We ran PBE0-D3(BJ) on r2SCAN+rVV10 geometries on the reaction P-O + HBr → P-Br + H-O of one molecule with one P-O bond in B- and P-doped silica glass with B:P:Si = 3:2:14 (simulated as Si28B6P4O75) (one site selected for low TS energy, d(P–O) = 1.56 Å, ∠P–O–B = 110°, attacked P with 4 O neighbors, leaving O with 1 B and 1 P) (remark: not checked against measurements; the glass is a bond-switching model; other bonds change too; the molecule is no longer intact at the start; includes a lasting rearrangement of the glass) and found that its energy of the pre-reaction complex relative to the gas-phase molecule and the bare glass is -0.37 eV.